an extra C atom in amorphous Ta75Si25, mean over cells, without zero-point energy
functional: RPBE on rescaled r²SCAN geometries
remark: not checked against measurements; the glass itself settled at a site, which makes this unsure; a most stable site has a host atom moved to another place, and a lower one may have been missed; for H in metallic glasses such barriers are mostly above the measured ones; a learned potential made the glass
activation energy of diffusion: 2.47 eV

the transition state of the gas-phase ligand exchange Cu(acac)2 + Al(CH3)3 → Cu(acac)(CH3) + Al(acac)(CH3)2, doublet path; acac: acetylacetonate
functional: ωB97X-D3(BJ)
Al-O distance (forming bond): 1.86 Å
Al-O Mayer bond order (forming bond): 0.55

ZB GaAs, Te_{As}, most favourable atomic arrangement for each defect charge
functional: r²SCAN
isotropic principal value of the elastic dipole (positive if it expands the crystal) (charge +1, Fermi level at the valence band top): 6.4 eV

perovskite BaZrO3 with 1 N for O and 1 F for O in 8 formula units, lowest arrangement found, stress-free, space group Pmm2, pseudocubic axes a ≤ b ≤ c
functional: DFT-LDA
remark: not checked against measurements; its symmetry isn't settled
lattice constant a: 4.133 Å
lattice constant b: 4.156 Å
lattice constant c: 4.170 Å
volume per formula unit: 71.63 Å³
mean bond angle at the anions that join octahedra: 170.2 degrees

a-InGaO (In:Ga = 1:5), O atom (bonded to 1 In and 2 Ga; 2.33 Å from the defect) at interstitial H (charge +1; as a hydroxyl; nearest metals Ga at 2.3 Å, In at 2.4 Å, Ga at 2.5 Å, In at 2.7 Å and Ga at 2.8 Å)
functional: r²SCAN
remark: not checked against measurements; a learned potential made the glass; without the cell's charged background, about 0.2 eV higher per unit of positive charge; with the core hole its sign may differ
initial-state O 1s binding-energy shift (relative to its element's mean in the defect-free film): -0.32 eV
initial-state O 1s binding-energy shift (relative to the same atom without the defect): 0.24 eV

Mo(110) with no preadsorbed species, band of the skeletal bend at N bonded to two C and two Mo (mixed with the rock of CH3 bonded to N; symmetric Mo-N stretch of N bonded to two C and two Mo; one mode per cell) at the reacting site before the step NMe2* + H* → HNMe2 (earlier: HNMe2 dissociates at a bond to H), supercell cross-section 1.1 nm²
functional: r²SCAN+rVV10
remark: such values missed their lab check in r2SCAN+rVV10
harmonic wavenumber: 515 cm-1
harmonic wavenumber with D in place of H: 440 cm-1

BP (F-43m) with a substitutional oxygen concentration of 1.3×10²¹ cm⁻³ (3.12% of the phosphorus sublattice), periodically repeated neutral impurity with 3m point symmetry, at the pure host's r2SCAN lattice constants, SOC not included
functional: LAK on r²SCAN geometries
remark: not checked against measurements
shift on doping of the lowest level into which the valence band edge splits (majority spin): -0.191 eV
spectral weight of the lowest level into which the valence band edge splits (majority spin): 21 %
shift on doping of the second-lowest level into which the valence band edge splits (majority spin): -0.126 eV
spectral weight of the second-lowest level into which the valence band edge splits (majority spin): 63 %
shift on doping of the third-lowest level into which the valence band edge splits (majority spin): 0.504 eV
spectral weight of the third-lowest level into which the valence band edge splits (majority spin): 10 %

V2N (P-31m), interstitial carbon (C_{i}) diffusion, on the way C takes a site of N and pushes that atom out, at the highest saddle for diffusion in three dimensions, C next to 6 V
functional: r²SCAN
vibrational energy ħω of C in the fixed host (lower of two modes across the path): 59 meV
vibrational energy ħω of C in the fixed host (higher of two modes across the path): 124 meV

gas-phase reaction MoO2Cl2 + CH3CH2OH → MoO2(CH3CH2O)Cl + HCl
functional: ωB97X-D3(BJ)
Mo-Cl distance (reacting bond in the first reactant): 2.24 Å
Mo-Cl Mayer bond order (reacting bond in the first reactant): 1.00
Hirshfeld charge on the Mo in the first reactant: 0.89 e
H-O distance (reacting bond in the second reactant): 0.96 Å
H-O Mayer bond order (reacting bond in the second reactant): 0.98

bare (111)-oriented silver surface, ordered monolayer of the sulfonic acid C4H10O3S (R-SO3H → RSO3* + ½ H2, R = butyl), areal density 4.63 nm⁻², 1-molecule supercell
functional: rev-vdW-DF2
remark: this kind of calculation missed its lab check; such tilts were far too large
tilt of the tails from the surface normal: 41 degrees

cubic Y2O3 (Ia-3), Cu_{Y}, at the Y site with 6 O neighbors (average distance 2.28 Å), spin moment 2 μB in the +2 charge state and 1 μB in the +1 charge state
functional: DD-r²SCAN
remark: the same atoms are lower as another defect; the host itself traps this carrier about as well
transition level above valence band (+2/+1): 1.18 eV
transition level below conduction band (+2/+1): 5.64 eV

Ni at the Mo(110)/bilayer graphene coincidence interface, interfacial area of 1.12 nm² per solute, 16:22 surface-cell matching, rotated 6.2°, strains of -0.1% and -2.6% applied to the graphene
functional: RPBE+D4
remark: not checked against measurements; an idealized interface, with no sites tried inside the graphene; its dispersion energy is unsure; its electronic state is unsure
segregation energy from a substitutional site in bulk Mo (negative if bound) (most stable site): -0.92 eV